compound, space group, case, method, result
TiVC2, R-3m, -, GGA-PBE, atomic volume 9.5 A^3/atom
platinum disulphide (PtS2), -, "2D sheet, two layers, turned 180°, S over S", r²SCAN+D3(BJ)+SOC, E_vac − E_CBM 4.67 eV